Compound, Symmetry, Case, Functional, Result
LiRhSe2, P-3m1, "(10-10) surface, 9.8 Å film", r²SCAN, average nearest-neighbor distance 2.513 Å; vertical distance between the film's topmost and bottommost nuclei 8.493 Å; separation of the closest pair of atoms 2.394 Å
Ca₂TeCl₂, "P3̄m1, no. 164", "(112̄0)-oriented surface, 9.0 Å film", HSE03, calculated E_gap 3.20 eV
In2Al2N3P, P3m1, "(11-20) surface, 6.8 Å film", r2SCAN+SOC, electron affinity χ 4.00 eV
Zr₂Al₃, "P4/m, no. 83", "(110)-oriented surface, 18.7 Å film", HSE12s, density of states N(E) averaged over approximately EF ± 0.2 eV 0.515 states/eV per atom
Ti3Ta3V2C4, P3m1, "Hf substituting for Ta (site 2 of 3), 1 in 12", PET-OMat-S (machine-learned potential), substitutional energy -0.13 eV
Hf4Zn2In5, P2/m, -, GGA-PBEsol, "speed of sound (shear waves, polycrystal) 2.356 km s⁻¹; Debye temperature from elastic wave velocities 287.6 K"
A15 Ti₃Ir, -, "Re substitutional on Ti (Re_Ti), 1 in 24", DFT-LDA, density of states N(E) averaged over approximately EF ± 0.4 eV 1.267 states/eV per atom
Sc₃InS₆, "R3, no. 146", "As substitutional on S (As_S) (site 2 of 2), 4.17% As", DFT-LDA, net μ_spin per cell 1 μ_B; largest atomic spin magnetic moment 0.639 μ_B